Calculated properties

## polar orthorhombic (Pca21) HfO2, (001) film at +2% biaxial strain
G0W0@r2SCAN on r2SCAN+rVV10 geometries results
remark: not checked against measurements
calculated bandgap: 6.44 eV

## zb-AlN with 6.25% of the cations replaced by Zn and 2.08% of the N sites left vacant for charge compensation, cell and ions relaxed to zero stress, single Al45Zn3N47 SQS cell
HSE06 on r2SCAN+rVV10 geometries results
remark: this method missed its lab check
calculated bandgap (counting any defect levels): 2.11 eV

## Zn/W co-substituted wurtzite AlN with cation-site fractions of 6.25% Zn and 2.08% W, cell relaxed to zero stress, single Al44Zn3WN48 SQS, all units switched together via the layered hexagonal phase
HSE06 on r2SCAN+rVV10 geometries results
calculated bandgap (at the transition state): 2.07 eV

## Ti-alloyed polar Pca2₁ Hf0.5Zr0.5O2 with Ti on 12.5% of cation sites, (001) film, 0% biaxial strain, one Hf14Zr14Ti4O64 SQS
HSE06 on r2SCAN+rVV10 geometries results
remark: not checked against measurements
calculated bandgap (counting any defect levels): 4.61 eV

## tetragonal (P42/nmc) Hf0.5Zr0.5O2 with Mg on 3.12% of the cation sites and compensating vacancies on 1.56% of the O sites, clamped to the polar phase's (111) plane at 0% biaxial strain, in its own lowest orientation, one quasi-random Zr16Hf15MgO63 cell
HSE06 on r2SCAN+rVV10 geometries results
remark: not checked against measurements
calculated bandgap (counting any defect levels): 5.77 eV

## sphalerite-structure Al0.67Sc0.33N:Gd (8.33 at.% of cations), cell and ions relaxed to zero stress, single Al28Sc16Gd4N48 SQS cell
PBEsol results
remark: the same calculation in HSE06 missed its lab check; 4f levels left out
calculated bandgap (counting any defect levels): 2.46 eV

## TiO2 (anatase, 12 f.u.) with Ti partially replaced by 2 Zn and 4 Ta, lowest-energy arrangement identified, zero stress, space group P-1
DD-PBE0 on r2SCAN+rVV10 geometries results
remark: not checked against measurements
calculated bandgap: 4.25 eV

## N-doped tetragonal (P42/nmc) HfO2 with N on 9.38% of anion sites and charge-compensating O vacancies on 4.69% of O sites, Hf32O55N6 supercell, zero stress
r2SCAN+rVV10 results
remark: not checked against measurements
calculated bandgap (counting any defect levels): 3.92 eV

## antipolar Pbca ZrO2 co-doped with 6.25% Y and 3.12% Ti on the cation sublattice and charge-compensated by 1.56% vacancies on the O sublattice, cell and ions relaxed to zero stress, single Zr29Y2TiO63 SQS cell
HSE06 on r2SCAN+rVV10 geometries results
remark: not checked against measurements
calculated bandgap (counting any defect levels): 4.87 eV

## rutile TiO2 with 2 Sc for Ti and 2 interstitial Li in 8 formula units, lowest arrangement found, stress-free, space group C2
DD-PBE0 on r2SCAN+rVV10 geometries results
remark: not checked against measurements
calculated bandgap: 4.05 eV

## Hf/C co-substituted zinc-blende AlN with cation-site Hf and anion-site C fractions of 8.33% and 8.33% respectively, cell and ions relaxed to zero stress, single Al44Hf4C4N44 SQS cell
HSE06 on r2SCAN+rVV10 geometries results
remark: this method missed its lab check
calculated bandgap (counting any defect levels): 3.18 eV

## polar orthorhombic (Pca21) Hf0.5Zr0.5O2 with La on 6.25% of the cation sites and Ta on 6.25% of the cation sites, cell and ions relaxed to zero stress, single Hf14Zr14La2Ta2O64 SQS cell
HSE06 on r2SCAN+rVV10 geometries results
remark: not checked against measurements
calculated bandgap (counting any defect levels): 5.26 eV

## Mg-doped antipolar orthorhombic Pbca HfO2 with 9.38% Mg on the cation sites and 4.69% charge-compensating O vacancies on the O sites, cell and ions relaxed to zero stress, single Hf29Mg3O61 SQS cell
r2SCAN+rVV10 results
remark: not checked against measurements
calculated bandgap (counting any defect levels): 4.61 eV

## layered hexagonal phase of GaN with a scandium cation fraction of 41.7%, constrained to stay flat, epitaxial constraint: wurtzite-phase (0001), biaxial strain -3%, single quasirandom configuration, Ga28Sc20N48
r2SCAN results
remark: the same calculation in HSE06 missed its lab check
calculated bandgap (counting any defect levels): 2.56 eV

## antipolar orthorhombic Pbca HfO2 with a titanium cation fraction of 6.25%, +1% biaxial strain relative to the polar phase's (111) plane, lowest-energy orientation for this phase, one Hf30Ti2O64 SQS cell
HSE06 on r2SCAN+rVV10 geometries results
remark: not checked against measurements
calculated bandgap (counting any defect levels): 4.60 eV

## tetragonal P42/nmc HfO2 with Yb substituting 18.8% of the cation sites and charge-compensating vacancies on 4.69% of the O sites, cell and ions relaxed to zero stress, single Hf26Yb6O61 SQS cell
HSE06 results
remark: not checked against measurements; the tetragonal cell is distorted, and is tetragonal only on average; nearer to cubic than to tetragonal; 4f levels left out
calculated bandgap (counting any defect levels): 5.91 eV